1. Cs3PaSe8 [I-42m]: r2SCAN+rVV10 electron DOS mass m$_{de}$ 12 m₀, effective DOS N$_c$ (T = 300 K) 9.9e+20 cm⁻³, energy separation to the next conduction band 0.00 eV, effective mass (holes) 1.5 m₀, density-of-states mass m$_d$* for holes 2.3 m₀, effective density of states for holes at T = 300 K 8.5e+19 cm⁻³
2. Ti3WC4 [I4/mmm]: r2SCAN reflection dip wavelength λ$_{dip}$ 630 nm, reflectance at the local minimum of the reflection spectrum 36 %
3. ZrPdAgIn [F$\bar{4}$3m, No. 216]: r2SCAN stiffness coefficient c$_{11}$ 146 GPa, stiffness coefficient c$_{12}$ 128 GPa, stiffness coefficient c$_{44}$ 69.1 GPa
4. ZrV$_4$Mn$_5$ [P4/mmm, No. 123]: r2SCAN average interband dielectric loss factor ε″ over the 800–2500 nm band 30
5. YSc$_2$ZrAs$_4$ [P2/m, No. 10]: r2SCAN worst-axis resistivity scaling figure of merit ρ$_0$ × λ 24.1 ×10⁻¹⁶ Ω m²
6. monoclinic Fe$_2$(SO$_4$)$_3$: r2SCAN+U n(Fe 3d) per atom summed over filled states 5.6, mean energy of the filled iron 3d states measured from the valence band edge -5.89 eV, n(S 3p) per atom summed over filled states 1.2, mean energy of the filled sulfur 3p states measured from the valence band edge -6.24 eV, n(O 2p) per atom summed over filled states 4.9, mean energy of the filled oxygen 2p states measured from the valence band edge -2.99 eV
7. Rb2BeSiTe4 [Fddd]: r2SCAN+rVV10 formation enthalpy -0.7 eV atom⁻¹
8. Ca$_3$Zn$_2$Ge$_2$ [C2/m, No. 12]: r2SCAN ε$_2$^inter(0.5 eV) 16, ε$_2$^inter(0.75 eV) 11, ε$_2$^inter(1 eV) 13, ε$_2$^inter(1.25 eV) 12, ε$_2$^inter(1.5 eV) 11, ε$_2$^inter(2 eV) 20